Calculated properties

Mg₂InN(0001) surface in #194; RPBE; adsorption energy of atomic hydrogen at the GGA-RPBE level -0.34 eV
GdFe3Al9 in C2/m, (021) surface; RPBE; adsorption energy of atomic hydrogen at the GGA-RPBE level -0.58 eV; energy of adsorption of CH₃ (GGA-RPBE) 0.28 eV; relative adsorption energy Ead(H) − Ead(CH₃) at the RPBE level -0.86 eV
AgMg2GaS4 in Pmn21, (110) surface; RPBE; adsorption energy of atomic hydrogen at the GGA-RPBE level 1.50 eV
CoTeO₃ (cobalt tellurite) in #62, (0 0 1) face; RPBE; adsorption energy of atomic hydrogen at the GGA-RPBE level 0.54 eV; adsorption energy of atomic chlorine at the GGA-RPBE level 0.06 eV; RPBE adsorption energy difference E_ads(H) − E_ads(Cl) 0.48 eV
BaCu₂Sb₂ in #139; RPBE; adsorption energy of atomic hydrogen at the GGA-RPBE level 0.00 eV; energy of adsorption of OH (GGA-RPBE) -0.30 eV; relative adsorption energy Ead(H) − Ead(OH) at the RPBE level 0.30 eV
Nb3Ga2 in P4/mbm, (110) surface, slab: large; RPBE; adsorption energy of atomic hydrogen at the GGA-RPBE level -1.04 eV; adsorption energy of atomic nitrogen at the GGA-RPBE level -2.70 eV; RPBE adsorption energy difference E_ads(H) − E_ads(N) 1.658 eV
MnFeGa(2 1 0) surface in #62; RPBE; adsorption energy of atomic hydrogen at the GGA-RPBE level -0.62 eV; energy of adsorption of OH (GGA-RPBE) -0.43 eV; relative adsorption energy Ead(H) − Ead(OH) at the RPBE level -0.19 eV
Ho2Cu2Zn in P4/mbm, (001) surface, slab: large; RPBE; adsorption energy of atomic hydrogen at the GGA-RPBE level -0.838 eV